Computed values

formula	symmetry	method	result
heterosite iron phosphate	-	r2SCAN+U	percentage change in lattice constant a for a volume change of 1% 0.26; percent change in lattice parameter b per 1% change in volume 0.39; percent change in lattice parameter c per 1% change in volume 0.35
BiS$_2$ (bismuth disulfide)	C2/m	r2SCAN+rVV10	percentage change in lattice constant a for a volume change of 1% 0.10; percent change in lattice parameter b per 1% change in volume 0.22; percent change in lattice parameter c per 1% change in volume 0.53
Sr$_2$RhO$_4$ (distrontium rhodate)	I4$_1$/acd	DFT-r2SCAN	percentage change in lattice constant a for a volume change of 1% 0.34; percent change in lattice parameter c per 1% change in volume 0.33
CsCoF$_3$	C2/m	r2SCAN+U	percentage change in lattice constant a for a volume change of 1% 0.37; percent change in lattice parameter b per 1% change in volume 0.37; percent change in lattice parameter c per 1% change in volume 0.27
La$_3$Ni$_4$Ga$_2$	C2/m	DFT-r2SCAN	percentage change in lattice constant a for a volume change of 1% 0.48; percent change in lattice parameter b per 1% change in volume 0.25; percent change in lattice parameter c per 1% change in volume 0.26
Ta5As4	I4/m	DFT-r2SCAN	percentage change in lattice constant a for a volume change of 1% 0.32; percent change in lattice parameter c per 1% change in volume 0.36
Zn3BeO4	Pmn21	DFT-r2SCAN	percentage change in lattice constant a for a volume change of 1% 0.36; percent change in lattice parameter b per 1% change in volume 0.34; percent change in lattice parameter c per 1% change in volume 0.30
Ta$_5$Ga$_3$	I4/mcm	DFT-r2SCAN	percentage change in lattice constant a for a volume change of 1% 0.30; percent change in lattice parameter c per 1% change in volume 0.39
CaRh2P2	I4/mmm	DFT-r2SCAN	percentage change in lattice constant a for a volume change of 1% 0.35; percent change in lattice parameter c per 1% change in volume 0.30
orthorhombic inverse perovskite Ca$_3$GeO	Pnma	DFT-r2SCAN	percentage change in lattice constant a for a volume change of 1% 0.34; percent change in lattice parameter b per 1% change in volume 0.35; percent change in lattice parameter c per 1% change in volume 0.32
CuAu-ordered GaSb$_{0.5}$As$_{0.5}$	P$\bar{4}$m2	r2SCAN+rVV10	percentage change in lattice constant a for a volume change of 1% 0.34; percent change in lattice parameter c per 1% change in volume 0.32
CuZn$_2$InSe$_4$	I$\bar{4}$2m	DFT-r2SCAN	percentage change in lattice constant a for a volume change of 1% 0.34; percent change in lattice parameter c per 1% change in volume 0.32